BEEF-vdW on rescaled rev-vdW-DF2 geometries run on S substituting for one Ni atom at a depth of 0.7 Å in Si-terminated NiSi2(111), off-site relaxation of S (remark: the same calculation in rev-vdW-DF2 missed its lab check on pure metals) finished: substitution energy E_sub with μ_S = E(H2S) − E(H2) in the gas phase and μ_Ni from FM bulk Ni = 0.84 eV, impurity segregation energy, E(this site) − E(same site type 3.8 Å deep) = -3.05 eV
r²SCAN+rVV10 run on dried a-SiO2 with strained, exposed Si atoms and 1.4 free OH groups per nm², O atom (in C2H4O; bonded to C, and to Si of the surface) of reacted MeCHO (inserted into a surface Si-O bond), θ = 0.69 nm⁻² (remark: one small patch, and a learned potential made the glass; the surface is metastable, as it has a lower form; other products may be lower) finished: oxygen–carbon bond length = 1.43 Å, O–Si bond length to the surface = 1.63 Å, vertical position with respect to the top non-H surface atom prior to adsorption = -1.7 Å
PBE0-D3(BJ)/SMD//B3LYP-D4 with no outer waters run on the aqueous conversion of [WO2(H2PO4)(OH)(H2O)2] (distorted octahedral, singlet, ligand bound by 1 phosphoryl O, protonated at phosphoryl O ×2) to [WO2(H3PO4)(OH)2(H2O)] (octahedral, singlet, ligand bound by 1 phosphoryl O, protonated at phosphoryl O ×3), balanced by liquid water; ligand, in any protonation state: phosphate (remark: not checked against measurements) finished: standard Gibbs free energy change at 25 °C = 5.0 kJ mol⁻¹
LAK on r²SCAN geometries run on amorphous InGaZnO4, Ga atom (with a share of the trapped electrons; neighbours O at 1.87, 1.90 and 1.93 Å; nearest metal Zn at 2.62 Å; 1.82 Å from the defect) at an O vacancy (charge 0; the missing O was bonded to 1 Ga and 3 Zn; nearest metals Zn at 1.7 Å, Zn at 1.8 Å, Ga at 1.8 Å, Zn at 2.6 Å and In at 3.4 Å) (remark: such values missed their lab check; a learned potential made the glass) finished: quadrupole interaction constant C_Q of the ⁷¹Ga nucleus = -15.6 MHz, quadrupolar asymmetry = 0.38
transition-state theory on PBEsol run on a single Cu adatom at a close-packed step, with Co in every second site of its edge, of Cu(100) (remark: the same calculation in r2SCAN+rVV10 missed its lab check on barriers; the added element's arrangement is assumed) finished: periphery-diffusion hopping rate per path along the foot of the step at 25 °C = 1.9e+06 s⁻¹, periphery-diffusion hopping rate per path along the foot of the step at 100 °C = 3.4e+07 s⁻¹, periphery-diffusion hopping rate per path along the foot of the step at 250 °C = 9.6e+08 s⁻¹, periphery-diffusion hopping rate per path along the foot of the step at 400 °C = 6e+09 s⁻¹
optB88-vdW on rev-vdW-DF2 geometries run on bare W(110) substrate, ordered monolayer of the carboxylic acid C9H18O2 (R-COOH → RCOO* + ½ H2, R = octyl) (remark: this kind of calculation missed its lab check; at one density or more, a carboxylate has bent over, and binds through its carbon too) finished: most stable coverage by energy per molecule (among 3.54, 4.04 and 4.72) = 4.72 molecules/nm²
harmonic transition-state theory on optB88-vdW//rev-vdW-DF2 run on decomposition of surface-bound SiHF2 to surface-bound SiHF and fluorine adatom on Ir(211) (remark: the same calculation in rev-vdW-DF2 missed its lab check on barriers) finished: 200 °C forward rate constant, log10(k/s⁻¹) = 2.0, 300 °C forward rate constant, log10(k/s⁻¹) = 3.9, 400 °C forward rate constant, log10(k/s⁻¹) = 5.2, lg(k_rev/s⁻¹) at 300 °C, site-normalised, unit coverages = 7.6
harmonic transition-state theory on r²SCAN+rVV10//rev-vdW-DF2 run on the reaction Ru(C2H5)Cp(CO)2* + O* → Ru(cyclo[CCHCHCHCH])(C2H5)(CO)2* + OH* on Ru(10-15) (remark: the same calculation in rev-vdW-DF2 missed its lab check on barriers) finished: log10 of the site-normalized forward rate constant in s⁻¹ at unit coverages, 200 °C = -1.4, log10 of the site-normalized forward rate constant in s⁻¹ at unit coverages, 300 °C = 1.0, log10 of the site-normalized forward rate constant in s⁻¹ at unit coverages, 400 °C = 2.7, lg(k_rev/s⁻¹) at 300 °C, site-normalised, unit coverages = -12.0
r²SCAN-D4//ωB97X-D3(BJ) run on gas-phase dissociative electron attachment e⁻ + ZnMe(tBu) → ZnMe + tBu⁻ (remark: not checked against measurements) finished: thermochemical threshold at 0 K = 2.52 eV
transition-state theory on RPBE with PBEsol's prefactor run on a single Mo adatom at a close-packed step, with Ti in every second site of its edge, of Mo(110) (remark: the same calculation in r2SCAN+rVV10 missed its lab check on barriers; the adatom is metastable, as it's lower once it enters or rearranges the surface; the added element's arrangement is assumed) finished: terrace hopping rate per path at 25 °C = 9.1 s⁻¹, terrace hopping rate per path at 100 °C = 1700 s⁻¹, terrace hopping rate per path at 250 °C = 690000 s⁻¹, terrace hopping rate per path at 400 °C = 1.9e+07 s⁻¹
a collision-limit estimate on r²SCAN-D4//PBE0-D3(BJ) run on gas-phase reaction AlHF2 → AlHF + F (remark: not checked against measurements) finished: common logarithm of an upper bound on the high-pressure-limit rate constant in s⁻¹ at 200 °C = -53.7, common logarithm of an upper bound on the high-pressure-limit rate constant in s⁻¹ at 300 °C = -41.3, common logarithm of an upper bound on the high-pressure-limit rate constant in s⁻¹ at 400 °C = -32.6
rev-vdW-DF2 run on SiCl3N(CH3)2/TiSi(210) (Si termination, lattice parameters b < c < a) (remark: this method missed its lab check) finished: E_ads (negative if bound) = -0.88 eV, formation energy referenced to gas-phase CH4, NH3, SiH4, HCl and H2 = -1.97 eV
B2GP-PLYP-D3(BJ)//ωB97X-D3(BJ) run on gaseous Mo(NMe2)3, name: tris(dimethylamido)molybdenum finished: doublet–quartet electronic energy gap (ED − EQ) = 0.42 eV
LDA on r²SCAN+rVV10 geometries run on zero-bias junction of FE HfO2(001) (Pca2_1) with B-terminated TiB2(0001) on both sides, single-domain slab with 8 cation planes, TiB2 in the AlB2 structure strained to fit it, atomically abrupt interfaces, polarization measured from the cubic fluorite structure (remark: the same calculation in HSE06 missed its lab check) finished: electron barrier Φe at the interface with negative bound polarization charge = 2.10 eV, n-type Schottky barrier with polarisation pointing towards the interface = 2.55 eV, Φp (P pointing away from the interface) = 2.30 eV, hole SBH at the interface on the head side of the polarization vector = 1.85 eV
a collision-limit estimate on ωB97M-V//PBE0-D3(BJ) with Lindemann falloff run on gas-phase reaction Mo(PhMe)2 → Mo(cyclo[C(CH2)CHCHCHCHCH])(PhMe) + H (remark: not checked against measurements) finished: log10 of the upper-bound rate coefficient in s⁻¹ (300 °C, 100 Pa N2 buffer gas) = -15.4
ωB97M(2)//PBE0-D3(BJ) run on the gas-phase reaction SbMe2(nPr) → SbMe2 + nPr finished: BDE_298 = 244.4 kJ mol⁻¹